{"formula": "COOH/Ru(10-15) with 1.8 preadsorbed C6H5C2H5 per nm²", "case": "1.69 nm² cell, PhEt: ethylbenzene", "xc": "rev-vdW-DF2", "remark": "this method missed its lab check on clean surfaces", "formation energy relative to H2O(g), CH4(g) and H2(g) [eV]": 0.73}